Formula  Space group  System  Functional  Remark  Common logarithm of the equilibrium Br-to-host atom ratio in solid solution at 100 °C  Common logarithm of the equilibrium Br-to-host atom ratio in solid solution at 400 °C  Common logarithm of the equilibrium Br-to-host atom ratio in solid solution at 800 °C
NiAl  Pm-3m  interstitial Br, under 1 bar of Br2, if no compound forms  RPBE on rescaled r2SCAN geometries  not checked against measurements; the small cell strains the interstitial, raising its energy  -102.9  -59.0  -38.5
CuAl2  I4/mcm  Br_i center, P_Br2 = 1 bar, solid solution only, compounds not considered  PBEsol on rescaled r2SCAN geometries  not checked against measurements; the small cell strains the interstitial, raising its energy  -36.9  -22.7  -16.1
W  Im-3m  interstitial Br, under 1 bar each of HBr and H2, if no compound forms  PBEsol on rescaled r2SCAN geometries  not checked against measurements; the small cell strains the interstitial, raising its energy  -156.2  -88.7  -57.3
Mo  Im-3m  Br trapped at a vacancy, vacancies in equilibrium, under 1 bar each of HBr and H2, if no compound forms  r2SCAN  not checked against measurements  -59.0  -34.6  -23.2
Ru  P63/mmc  Br–vacancy complex, vacancies in thermal equilibrium, HBr and H2 partial pressures of 1 bar each, neglecting compound formation  r2SCAN  not checked against measurements  -66.7  -38.8  -25.8
Ir  Fm-3m  Br–vacancy complex, equilibrium vacancies, 1 bar Br2, compound formation excluded  RPBE on rescaled r2SCAN geometries  not checked against measurements  -68.1  -39.2  -25.8